DFT results

[r2SCAN] Ta2VN5 [Pnma, no. 62]: E_f = -0.98 eV/atom
[r2SCAN] K2Na7Sb3 [I4/mmm, no. 139], (103)-oriented surface: surface energy = 0.33 J m⁻²
[r2SCAN+rVV10] RuIrSe4 [Pmn21, no. 31]: mass density = 8.92 g/cc, decomposition energy ΔEd (compound minus competing phases) = 11 meV atom⁻¹, atomization energy per atom = 4.65 eV/atom
[HSE06] Sr2CdO3 [P-3m1]: computed energy gap = 3.69 eV
[r2SCAN] LuCr2Zn4 [I4/mmm, no. 139]: E_f = -0.24 eV/atom
[r2SCAN+rVV10] K3BiTe3 [P213, no. 198], (100)-oriented surface: ionisation energy = 4.42 eV
[r2SCAN] La3MoO6 [P-1, no. 2]: E_f = -3.28 eV/atom
[r2SCAN+rVV10] TlSe-type In0.5Ga0.5Te [I4/mcm, no. 140]: magnetization M = 0.00 Bohr magnetons per atom
[r2SCAN] Ca3Ag4Au3 [P21/m, no. 11]: atomic volume = 21.9 Å³/atom
[r2SCAN] In6B [P1, no. 1]: atomic volume = 25.8 Å³/atom
[r2SCAN+U] NiIn3O6 [P-3, no. 147]: E_f = -1.63 eV/atom
[r2SCAN] BaCr2Te4 [P-1] (remark: the magnetic order is undecided): magnetization M = 0.86 Bohr magnetons per atom